Calculated properties

At the DFT (r2SCAN) level, the 12 O atoms (those within 4 Å of the defect) at interstitial H (charge -1; as H on metal; nearest metals Zn at 1.6 Å, Zn at 1.8 Å, Ga at 2.5 Å, Zn at 3.1 Å and Zn at 3.3 Å) in amorphous In-Ga-Zn oxide (In:Ga:Zn = 1:3:6) (remark: not checked against measurements; a learned potential made the glass; usually not the lowest form at this charge; without the cell's charged background, about 0.2 eV higher per unit of positive charge) shows a site-averaged initial-state O 1s CLBE shift relative to the same sites without the defect of -0.15 eV. According to DFT (r2SCAN), the 11 O atoms (those within 4 Å of the defect) at interstitial H (charge -1; as H on metal; nearest metals Zn at 1.7 Å, Zn at 1.7 Å, Zn at 2.6 Å, Zn at 2.7 Å and Zn at 3.0 Å) in amorphous In-Ga-Zn oxide (In:Ga:Zn = 2:1:3) (remark: not checked against measurements; a learned potential made the glass; usually not the lowest form at this charge; includes a lasting rearrangement of the glass; without the cell's charged background, about 0.2 eV higher per unit of positive charge) has a site-averaged initial-state O 1s CLBE shift relative to the same sites without the defect of -0.13 eV. At the DFT (r2SCAN) level, the 10 O atoms (those within 4 Å of the defect) at an O vacancy (charge 0; the missing O was bonded to 2 In and 1 Ga; nearest metals Ga at 1.4 Å, In at 2.0 Å, In at 2.0 Å, Ga at 3.1 Å and Zn at 3.1 Å) in reduced-density amorphous InGaZnO4 (ρ = 4.75 g cm⁻³) (remark: not checked against measurements; a learned potential made the glass) shows a site-averaged initial-state O 1s CLBE shift relative to the same sites without the defect of -0.16 eV. According to DFT (r2SCAN), the 15 O atoms (those within 4 Å of the defect) at an O vacancy holding two H (charge 0; as two H on metals; the missing O was bonded to 1 In and 2 Ga; nearest metals Ga at 1.9 Å, Ga at 2.0 Å, In at 2.5 Å, In at 3.1 Å and In at 3.3 Å) in a-InGaO (In:Ga = 2:1) (remark: not checked against measurements; a learned potential made the glass) has a site-averaged initial-state O 1s CLBE shift relative to the same sites without the defect of 0.01 eV.